HSE06 ΔSCF predicts that an N atom (bonded to 1 H at 1.02 Å and 3 Ga at 1.94 to 1.96 Å; 1.0 Å into the GaN from the interface at the N face (000-1) of GaN) in a stack of Al2SiO5 on (0001)-oriented GaN (remark: atoms' shifts narrowly missed their lab check; one small model of the interface) has a N 1s CLS vs. mean BE inside GaN of 0.92 eV. PBE0-D3(BJ) on r2SCAN+rVV10 geometries gives one HF molecule in amorphous SiOCN with 11% H (modelled as Si40O40N18C10H14) (at one cell's bottleneck, centred 2.74 Å from the nearest atom of the undisturbed glass, closest contact H to O 2.33 Å) (remark: not checked against measurements; the glass is a bond-switching model; for the intact gas, which may also react with the glass) an activation energy of permeability (peak of the lowest-barrier path across the glass, gas-phase reference) of -0.23 eV and an energy barrier for diffusion along the easiest path through the glass (highest point minus lowest-energy site) of 0.35 eV. RPBE//rev-vdW-DF2 gives *CNH → *CN + *H on Mo5Si3(110) (Si-terminated) (remark: not checked against measurements) a reaction energy for separately adsorbed reactants and products of -0.45 eV. CCSD(T)//ωB97X-D3(BJ) predicts that gaseous BMeF2 (name: difluoro(methyl)borane) (remark: a structure keeps a stray imaginary mode) has an adiabatic ionization energy (AIE) of 11.80 eV.